Calculated properties

compound  symmetry  case  functional  enthalpy of formation [eV atom⁻¹]  experimental value
TlCuI₂  I4/mcm, #140  -  r2SCAN+rVV10  -0.43  -
BiF3  Fm-3m  -  PBE  -2.15  formation enthalpy -904 kJ/mol (cubic)
LiGe  P-6m2, #187  -  r2SCAN  -0.13  -
Sb  Pm-3m, #221  no spin  r2SCAN+rVV10  0.05  Sb (amorphous, IV explosive): formation enthalpy 2.54 kcal/mol (298 K)